crystal; case; functional; remark; ΔBE(Nb 3d5/2) vs. gas-phase NbCl5 (reference Nb bonded to 5 Cl) [eV]; initial-state term of ΔEB(Nb 3d5/2) relative to Nb attached to 5 Cl in NbCl5 gas [eV]; final-state relaxation contribution to the Nb 3d5/2 chemical shift from niobium bonded to 5 chlorine atoms in the free NbCl5 molecule [eV]
α-cristobalite SiO2(101) with 4.9 single silanols per nm²; Nb atom (bonded to 5 Cl, and to O of the surface) of intact adsorbed NbCl5, coverage 0.61 per nm²; r2SCAN ΔSCF on r2SCAN+rVV10 geometries; "not checked against measurements; less sure for a transition metal in a compound"; -0.78; -0.02; -0.76